crystal & space group & method & result \\
\hline
monoclinic NiY$_2$F$_8$ & C2/m & r2SCAN+U & distance to the convex hull 49 meV atom⁻¹; calculated density 4.51 g/cc \\
Rb4Ge(P2S6)2 & C2/c & r2SCAN+rVV10 & energy separation ΔE to the next valence band 0.00 eV \\
Rb$_{2}$NaUSe$_{4}$ (rubidium sodium uranium selenide) & P2/m, No. 10 & r2SCAN+rVV10 & distance to the convex hull 16 meV atom⁻¹; E$_{coh}$ 3.90 eV per atom; calculated density 5.06 g/cc; formation energy E$_f$ calculated with spin–orbit coupling (SOC) -1.458 eV per atom \\
monoclinic AlNaF$_5$ & C2/c & HSE06 & max abs(m) in F atomic spheres 0.27 μB \\
tetragonal PtRhNiMo & I$\bar{4}$m2 & r2SCAN & elastic tensor component C$_{11}$ 385 GPa; elastic tensor component C$_{12}$ 238 GPa; elastic tensor component C$_{13}$ 219 GPa; elastic tensor component C$_{33}$ 419 GPa; elastic tensor component C$_{44}$ 153 GPa; elastic tensor component C$_{66}$ 194 GPa \\
monoclinic BiKCl$_4$ & C2/c & r2SCAN+rVV10 & mean atomic volume 33.3 Å^3/atom \\
monoclinic SnGaInO$_5$ & P2/m & r2SCAN & dE_g/dP 51.0 meV/GPa; calculated change in band gap per unit volumetric strain -7.70 eV; calculated V(∂E$_g$^dir/∂V) -7.70 eV; incompressibility K 151 GPa \\
tetragonal SnGa$_3$Pd$_4$Ba$_2$ & P$\bar{4}$m2 & r2SCAN & density of states at the Fermi level 0.50 per eV per atom \\
rhombohedral HfYbP$_2$ & R$\bar{3}$m & r2SCAN & mean Bader basin volume V$_{Bader}$ of Yb 14.8 Å^3; mean Bader basin volume V$_{Bader}$ of Hf 13.4 Å^3; mean Bader basin volume V$_{Bader}$ of P 25.5 Å^3 \\
cubic Bi$_4$Ba$_3$O$_{12}$ & Im$\bar{3}$m & r2SCAN & intensity reflection coefficient at 450 nm 12 %; intensity reflection coefficient at 550 nm 9 %; intensity reflection coefficient at 633 nm 7 %; intensity reflection coefficient at 650 nm 6 % \\
Ca2Pt5Cu2In & P4/mbm & r2SCAN & Pt–Cu nearest-neighbor distance 2.54 angstrom; Ca–Cu nearest-neighbor distance 2.68 angstrom; Pt–In nearest-neighbor distance 2.84 angstrom \\
hexagonal Bi$_5$Ti$_3$Cs & P6/mmm & r2SCAN+rVV10 & optical absorption per unit volume of a small spherical particle in water between 400 and 700 nm 15 μm²/μm³; optical absorption per unit volume of a small spherical particle in water between 700 and 1350 nm 7.3 μm²/μm³ \\
tetragonal Cu$_2$La$_5$Sb & I4/mcm & r2SCAN & spin contribution to the total magnetic moment with SOC 0.52 μB per formula unit \\
orthorhombic Zn$_{10}$ScCa & Pmmm & r2SCAN & density of states at the Fermi level 0.32 per eV per atom \\
tetragonal Au$_8$Ca & I4/mmm & r2SCAN & average interband contribution to Im(ε) in the 800–2500 nm range 45 \\
tetragonal InAgBa$_4$ & P4/mmm & r2SCAN & optical absorption per unit volume of a small spherical particle in water between 400 and 700 nm 36 μm²/μm³; optical absorption per unit volume of a small spherical particle in water between 700 and 1350 nm 8.8 μm²/μm³ \\